{"formula": "bulk ScF3", "sg": "Pm-3m", "case": "etch reaction ScF3(s) + 2 HI(g) → ScFI2(g) + 2 HF(g)", "xc": "r2SCAN+rVV10", "energy of the overall reaction per atom removed [eV]": 4.14}
{"formula": "bond scission of adsorbed SiI3 that gives SiI2* and I* on molybdenum (321)", "xc": "harmonic transition-state theory on rev-vdW-DF2", "remark": "this method missed its lab check on barriers; a reactant or product has no intact minimum; further bonds break past the saddle", "decadic logarithm of the forward rate coefficient in s⁻¹ at 200 °C": 12.1, "decadic logarithm of the forward rate coefficient in s⁻¹ at 300 °C": 12.1, "decadic logarithm of the forward rate coefficient in s⁻¹ at 400 °C": 12.1}
{"formula": "gas-phase dissociative electron attachment e⁻ + InH(OMe)2 → InH(OMe)⁻ + OCH3", "xc": "CCSD(T)//ωB97X-D3(BJ)", "remark": "not checked against measurements", "thermochemical onset at 0 K [eV]": 1.35}
{"formula": "elementary step CoH(PF2)(PF3)2* → Co(PF2)(PF3)2* + H* at the Al/Co-terminated (110) surface of CoAl", "xc": "optB88-vdW//rev-vdW-DF2", "remark": "this method puts whole depositions too far uphill; the program warned about an electronic state", "surface reaction energy ΔE, each adsorbate in its own cell [eV]": -0.19}
{"formula": "a-GaZnO (Ga:Zn = 1:2)", "case": "Ga atom (with a share of the trapped electrons; neighbours O at 1.92, 1.92 and 1.97 Å; nearest metal Zn at 2.57 Å; 1.65 Å from the defect) at an O vacancy (charge 0; the missing O was bonded to 1 Ga and 3 Zn; nearest metals Zn at 1.5 Å, Ga at 1.7 Å, Zn at 2.0 Å, Zn at 3.1 Å and Zn at 3.2 Å)", "xc": "HSE06 ΔSCF on r2SCAN geometries", "remark": "not checked against measurements; a learned potential made the glass", "Ga 2p BE shift vs. mean Ga BE of the defect-free film [eV]": -0.51}
{"formula": "amorphous SiO2 with a surface OH density of 4.1 nm⁻²", "case": "Si atom (in C6H16NSi; bonded to 2 H and N, and to O of the surface) of reacted SiH3(NiPr2) (split into C6H16NSi (on O) and H (on Si)), surface concentration Γ = 0.69 nm⁻²", "xc": "r2SCAN+rVV10", "remark": "one small patch, and a learned potential made the glass; the surface is metastable, as it has a lower form; other products may be lower", "bonded Si–H distance [Å]": 1.48, "bonded Si–N distance [Å]": 1.74, "d(Si–O_surf) [Å]": 1.65, "vertical position with respect to the top non-H surface atom prior to adsorption [Å]": 0.6}
{"formula": "(111)-oriented CoSi2 with a bare surface ending in the atomic planes Si, Co, Si", "case": "surface Si atom (bonded to 2 Co and Si, and to O of the adsorbate; 0.1 Å above the adsorbate-free surface's top heavy atom) beside reacted N2O (split into N2 (on Co) and O (on Si)), surface concentration Γ = 0.91 nm⁻²", "xc": "r2SCAN on r2SCAN+rVV10 geometries", "remark": "other products may be lower", "initial-state Bader charge of Si (no core hole) [e]": 1.11, "Si Bader charge (core-hole state, incl. hole charge) [e]": 0.44}
{"formula": "the aqueous conversion of [TeO2(OH)2]²⁻ (seesaw, singlet) to [TeO3]²⁻ (trigonal pyramidal, singlet)", "case": "balanced by liquid water", "xc": "ωB97M-V/SMD//B3LYP-D4 with no outer waters", "remark": "not checked against measurements", "standard Gibbs energy change (ΔG°, 25 °C) [kJ/mol]": -11.5}
{"formula": "N on Se's site in free-standing monolayer GeSe (puckered)", "xc": "DFT-HSE06", "remark": "a lower bound, as the guest's own compounds aren't counted; not checked against measurements", "formation energy of the neutral defect under Ge-rich conditions, with μ_N referenced to N2 gas [eV]": 1.81, "formation energy of the neutral defect under Se-rich conditions, with μ_N referenced to N2 gas [eV]": 2.17}
{"formula": "monoclinic (P21/c) ZrO2 with La on 6.25% and Ga on 6.25% of cation sites and compensating vacancies on 3.12% of O sites", "case": "zero pressure, one Zr28La2Ga2O62 SQS", "xc": "DFT-r2SCAN", "mean static relative permittivity at constant strain": 22.1, "smallest eigenvalue of the static εr tensor at zero strain change": 18.6, "intermediate principal low-frequency dielectric constant at constant strain, ionic plus electronic": 22.4, "maximum principal static dielectric constant, strain-clamped": 25.3}
{"formula": "hafnon (HfSiO4)", "case": "manganese atom occupying a hafnium lattice site (Mn_{Hf}), ground-state configuration in each charge state", "xc": "DFT-HSE06", "remark": "the supercell may bias an open shell's anisotropy; not checked against measurements", "defect level E(0/-1) − Ev, hydrostatic strain with ΔV/V₀ = -1.5% [eV]": 1.356, "defect level E(0/-1) − Ev, hydrostatic strain with ΔV/V₀ = +1.5% [eV]": 1.248, "CTL (0/-1) referenced to the valence band edge, -2% in-plane biaxial strain on (001) [eV]": 1.437, "CTL (0/-1) referenced to the valence band edge, +2% in-plane biaxial strain on (001) [eV]": 1.194, "ε(0/-1) − E_VBM for the lowest-energy orientation under [100] uniaxial stress at -1% strain [eV]": 1.317, "ε(0/-1) − E_VBM for the lowest-energy orientation under [100] uniaxial stress at +1% strain [eV]": 1.244}
{"formula": "gas-phase reaction SiH2F2 → SiHF + HF", "xc": "rev-vdW-DF2//PBE0-D3(BJ)", "remark": "not checked against measurements", "enthalpy change for the reaction at 298 K [kJ/mol]": 326.7}
{"formula": "gas-phase dissociation Mo(CO)(PMe3)⁺ → Mo(PMe3) + CO⁺", "xc": "ωB97M-V//ωB97X-D3(BJ)", "remark": "not checked against measurements; a ground state's spin is unsure", "fragmentation energy at 0 K [eV]": 10.33}
{"formula": "amorphous In2O3", "case": "O atom (bonded to 4 In; 3.42 Å from the defect) at interstitial H (charge +1; as a hydroxyl; nearest metals In at 2.6 Å, In at 2.6 Å, In at 2.8 Å, In at 2.8 Å and In at 3.5 Å)", "xc": "DFT-r2SCAN", "remark": "not checked against measurements; a learned potential made the glass; without the cell's charged background, about 0.2 eV higher per unit of positive charge; with the core hole its sign may differ", "O 1s binding energy shift in the initial-state approximation, relative to the O mean in the pristine film [eV]": 0.28, "ΔEB(O 1s, initial state) with respect to the same site in the defect-free cell [eV]": 0.26}
{"formula": "amorphous InGaZnO4 of low density (4.75 g/cm³)", "case": "Ga atom (bonded to 4 O; 3.52 Å from the defect) at interstitial H (charge -1; as a hydroxyl; nearest metals Zn at 2.6 Å, In at 2.7 Å, Ga at 2.7 Å, Zn at 2.8 Å and Ga at 2.9 Å)", "xc": "DFT-r2SCAN", "remark": "such values missed their lab check; a learned potential made the glass; metals trap two of the electrons, and in HSE06 such forms are almost never as stable as charge +1; includes a lasting rearrangement of the glass; the sign means little, as η is near 1", "C_Q(⁷¹Ga) [MHz]": -16.7, "asymmetry parameter of the nuclear quadrupole interaction": 0.90}
{"formula": "bulk solid phase of HfF4", "sg": "C2/c", "case": "etch reaction HfF4(s) + 3 CH4(g) → HfF(CH3)3(g) + 3 HF(g)", "xc": "rev-vdW-DF2//r2SCAN+rVV10", "remark": "only r2SCAN+rVV10 has a lab check's verdict", "energy of the overall reaction per atom removed [eV]": 9.03}
{"formula": "formation of SiHF(SiH3)2 and H2 from HF and SiH2(SiH3)2 in aqueous solution", "case": "1 M in pure H2O, no dissociation, no explicit solvent waters", "xc": "DLPNO-CCSD(T)/CBS//B3LYP-D4 plus ωB97M-V/SMD solvation", "remark": "checked against only a few measurements; the continuum hydrates HF too weakly", "ΔG at 25 °C [kJ/mol]": -70.8}
{"formula": "silicon dangling bond with two Si neighbors and one O neighbor, near the interface between Si(001) and SiO2", "case": "1.2 Å into the Si from interface 1, total charge 0, reaction: Si• + HF → Si-F + H", "xc": "HSE06 + transition-state theory with a kT/h prefactor", "remark": "one path at one site in one model; the released atom ends up bonded, not free; not checked against measurements", "log10 kf (kf in s⁻¹, ZPE-corrected) at 125 °C": 4.1, "log10 kf (kf in s⁻¹, ZPE-corrected) at 400 °C": 7.9, "log10 of the ZPE-corrected reverse rate constant in s⁻¹ at 125 °C": -9.4, "log10 of the ZPE-corrected reverse rate constant in s⁻¹ at 400 °C": -0.1}
{"formula": "charge-compensated Sm-doped tetragonal HfO2 (P42/nmc) with Sm on 6.25% of cation sites and vacancies on 1.56% of O sites", "case": "zero pressure, one Hf30Sm2O63 SQS", "xc": "DFT-PBEsol", "remark": "not checked against measurements; the tetragonal cell is distorted, and is tetragonal only on average", "shortest lattice parameter of the pseudocubic cell [Å]": 5.084, "intermediate pseudocubic lattice constant [Å]": 5.095, "pseudocubic long-axis length [Å]": 5.158}
{"formula": "HCN_ad → CN_ad + H_ad on Al-terminated γ-TiAl (110)", "xc": "RPBE//rev-vdW-DF2", "remark": "not checked against measurements", "surface reaction energy ΔE, each adsorbate in its own cell [eV]": 0.22}
{"formula": "the reaction Ti(NH)Br4* → TiBr4* + NH* on N/Ti-terminated TiN(100)", "xc": "optB88-vdW//rev-vdW-DF2", "remark": "the same calculation in rev-vdW-DF2 missed its lab check", "transition-state energy relative to the adsorbed reactant [eV]": 2.13}
{"formula": "tetragonal SnO", "case": "interstitial titanium (Ti_{i}), Δμi = 0 for all elements, relative to the elemental phases", "xc": "DFT-HSE06", "remark": "an unsure finite-size correction; a lower state may be missing; a hybrid suits this metal reservoir poorly; not checked against measurements", "E_form (EF at midgap) [eV]": 0.21, "favoured charge state with the Fermi energy at the middle of the band gap [e]": 2, "E_form at the VBM (q = +2) [eV]": -0.14, "E_form at the VBM (q = +1) [eV]": 0.07}
{"formula": "OH-terminated monoclinic ZrO2(-111) (4.5 bridging OH nm⁻²)", "case": "band of the O-H stretch of OH bonded to two Zr (the higher in wavenumber of 2 such; one mode per cell) at the reacting site after the step O-H* + MoO2Cl2 → O-MoO2Cl* + HCl, in-plane cell area of 1.3 nm²", "xc": "DFT-PBEsol", "remark": "such values missed their lab check in r2SCAN+rVV10; the product may have lower forms", "harmonic vibrational wavenumber ν̃ [cm^-1]": 3743}
{"formula": "(001) face of silicon (2×1 structure, rest of the surface covered with H)", "case": "band of the wag of SiH2 bonded to Cl and Si (one mode per cell) at the reacting site after the step SiH2Cl2(g) → SiH2Cl* + Cl* (at the two atoms of one dimer (bare Si and bare Si)), in-plane cell area of 2.4 nm²", "xc": "rev-vdW-DF2", "remark": "the product may have lower forms", "harmonic vibrational wavenumber ν̃ [cm^-1]": 770}